Calculated properties

r2SCAN meta-GGA run on K3MoO3F3 (space group R3) finished: maximum electromechanical coupling coefficient k_t² = 11.7 %, maximum longitudinal piezoelectric strain coefficient = 19.0 pC/N, maximum longitudinal piezoelectric constant e33 = 0.57 C/m2, largest transverse piezoelectric stress coefficient e31,f of a film clamped in plane = 0.28 C/m2, maximum longitudinal piezoelectric voltage coefficient = 275.9 mV m/N, highest thin-film figure of merit for energy harvesting (e31,f²/ε) = 1.2 GPa
r2SCAN meta-GGA run on KSrF3 (space group R3c) finished: maximum electromechanical coupling coefficient k_t² = 0.2 %, maximum longitudinal piezoelectric strain coefficient = 6.1 pC/N, maximum longitudinal piezoelectric constant e33 = 0.07 C/m2, largest transverse piezoelectric stress coefficient e31,f of a film clamped in plane = 0.21 C/m2, maximum longitudinal piezoelectric voltage coefficient = 101.4 mV m/N, highest thin-film figure of merit for energy harvesting (e31,f²/ε) = 0.7 GPa
r2SCAN meta-GGA run on CsNaLi3Cl5 (space group Pm) finished: maximum electromechanical coupling coefficient k_t² = 29.4 %, maximum longitudinal piezoelectric constant e33 = 0.68 C/m2, largest transverse piezoelectric stress coefficient e31,f of a film clamped in plane = 0.95 C/m2, highest thin-film figure of merit for energy harvesting (e31,f²/ε) = 9.7 GPa, max. thickness-shear k² = 45.6 %
r2SCAN+rVV10 run on K3AgCl4 (space group R3m) finished: maximum electromechanical coupling coefficient k_t² = 5.5 %, maximum longitudinal piezoelectric strain coefficient = 9.1 pC/N, maximum longitudinal piezoelectric constant e33 = 0.31 C/m2, maximum longitudinal piezoelectric voltage coefficient = 204.6 mV m/N, dh = 17.4 pC/N, maximum shear-mode piezoelectric charge coefficient = 16.3 pC/N